Simulation summary

## BaSr<sub>2</sub>As<sub>2</sub>S<sub>6</sub>(010) surface in #9, against: CdTe
r²SCAN+rVV10 results
ionization potential (semilocal DFT): 5.43 eV
E<sub>vac</sub> − E<sub>CBM</sub> (semilocal DFT): 3.02 eV

## Cd<sub>2</sub>TiS<sub>4</sub>(101) surface in #121
r²SCAN+rVV10 results
ionization potential (semilocal DFT): 6.83 eV
E<sub>vac</sub> − E<sub>CBM</sub> (semilocal DFT): 5.05 eV

## Zn<sub>2</sub>Ni(BF<sub>4</sub>)<sub>2</sub>F<sub>6</sub>(0001) surface in #147
r²SCAN+rVV10 results
ionization potential (semilocal DFT): 11.19 eV
E<sub>vac</sub> − E<sub>CBM</sub> (semilocal DFT): 9.17 eV

## Cs<sub>2</sub>Lu<sub>4</sub>MgTe<sub>8</sub>(100) surface in #51, atoms: as cut
r²SCAN+rVV10 results
ionization potential (semilocal DFT): 3.76 eV
E<sub>vac</sub> − E<sub>CBM</sub> (semilocal DFT): 2.44 eV

## AcRhO<sub>3</sub>(001) surface in #62
r²SCAN+rVV10 results
remark: about 1.1 eV less on a face of like energy
ionization potential (semilocal DFT): 4.58 eV
E<sub>vac</sub> − E<sub>CBM</sub> (semilocal DFT): 3.88 eV

## MnHfO<sub>4</sub>(AsO<sub>4</sub>) in #11, (001)-oriented surface
r²SCAN+rVV10 results
ionization potential (semilocal DFT): 8.54 eV
E<sub>vac</sub> − E<sub>CBM</sub> (semilocal DFT): 6.64 eV

## AuInS2 in P42/m, (211) surface
r²SCAN+rVV10 results
ionization potential (semilocal DFT): 6.53 eV
E<sub>vac</sub> − E<sub>CBM</sub> (semilocal DFT): 3.55 eV

## ordered Mg<sub>0.5</sub>Cd<sub>0.5</sub>Te(001) surface in #115
r²SCAN+rVV10 results
ionization potential (semilocal DFT): 5.75 eV
E<sub>vac</sub> − E<sub>CBM</sub> (semilocal DFT): 4.15 eV

## RbMo₃O₉ (001) surface in C2, no. 5, atoms: as cut
r²SCAN results
ionization potential (semilocal DFT): 3.00 eV
E<sub>vac</sub> − E<sub>CBM</sub> (semilocal DFT): 1.42 eV

## PbF<sub>3</sub>(11-2) surface in #13
r²SCAN+rVV10 results
ionization potential (semilocal DFT): 8.63 eV
E<sub>vac</sub> − E<sub>CBM</sub> (semilocal DFT): 6.11 eV

## Ti<sub>2</sub>TaFe<sub>6</sub>AlSi<sub>2</sub>(010) surface in #71
r²SCAN+rVV10 results
ionization potential (semilocal DFT): 4.63 eV
E<sub>vac</sub> − E<sub>CBM</sub> (semilocal DFT): 3.87 eV

## MgAl2Te4 in I-4, (100) surface, atoms: as cut, against: water
r²SCAN+rVV10 results
ionization potential (semilocal DFT): 6.46 eV
E<sub>vac</sub> − E<sub>CBM</sub> (semilocal DFT): 3.87 eV